{"compound": "Rh(111)/Al2SiO5(101)", "method": "r2SCAN+rVV10 with HSE06 band edges", "n-type SBH [eV]": 3.20}
{"compound": "V2B3 deposited on Si(111)", "method": "r2SCAN with HSE06 band edges", "remark": "this method failed its lab check", "n-type SBH [eV]": 0.62, "p-type SBH [eV]": 0.50}
{"compound": "Sn substituting for Ge or Si at the SiO2/Si0.5Ge0.5(001) interface", "system": "incorporated dose: 0.81x10^14 at/cm2", "method": "r²SCAN", "remark": "an idealized interface; this method failed its lab check", "energy to transfer the dopant from the Si0.5Ge0.5 interior to the interface [eV]": -0.10, "ΔV_dopant (electron energy, SiO2 − Si0.5Ge0.5) [eV]": 0.01}
{"compound": "P-3m1 BaMg2Sb2(0001) on F-43m InAs(110)", "method": "r2SCAN+rVV10 with HSE06 band edges", "valence-band edge of the film above that of the substrate [eV]": -0.01, "conduction-band edge of the film above that of the substrate [eV]": 0.87}
{"compound": "MgMoN2(0001) [P6_3/mmc] covered by HfO2(210) [Pca2_1]", "method": "r2SCAN+rVV10", "interfacial work of separation [J/m2]": 3.15, "shortest interfacial contact distance [Å]": 1.91, "interface dipole [eV]": 0.42}
{"compound": "film of crystalline NbVC2 on Al2O3, with 2 O/nm² at the interface", "method": "r2SCAN with HSE06 band edges", "remark": "a learned potential made the glass; doubtful", "p-type SBH [eV]": 2.97}
{"compound": "KH(100) [Fm-3m]/AlInN2(100) [Pmc2_1] [wurtzite (11-20)] interface", "method": "r2SCAN+rVV10 with HSE06 band edges", "valence-band edge of the film above that of the substrate [eV]": -2.67, "conduction-band edge of the film above that of the substrate [eV]": -0.68}
{"compound": "P63/mmc MnAs(10-10) on I41/amd BaCu2O2(001)", "method": "r2SCAN+rVV10", "shortest interfacial contact distance [Å]": 1.88, "interface dipole [eV]": 1.91}
{"compound": "Ba0.5Sr0.5TiO3/PbSn0.25Ti0.75O3 interface on a (001) PbSn0.25Ti0.75O3 substrate", "method": "a dielectric-dependent hybrid with spin–orbit coupling", "remark": "this method failed a lab check: barrier for electrons", "conduction-band edge of the second layer above that of the first layer [eV]": -0.048}
{"compound": "SrSe(100) [Fm-3m]/TaON(100) [P2_1/c] interface", "method": "r2SCAN+rVV10 with HSE06 band edges", "valence-band edge of the film above that of the substrate [eV]": 1.55, "conduction-band edge of the film above that of the substrate [eV]": 1.41}
{"compound": "FeBO3(0001) [R-3c] covered by Ta4AlC3(0001) [P6_3/mmc]", "method": "r2SCAN+rVV10", "shortest interfacial contact distance [Å]": 1.74, "interface dipole [eV]": -1.86}
{"compound": "Pm-3m CsPbBr3(100) on P-4m2 AlGaAs2(100) [zincblende (110)]", "method": "r2SCAN+rVV10", "interfacial work of separation [J/m2]": 0.79, "shortest interfacial contact distance [Å]": 2.40, "interface dipole [eV]": -0.94}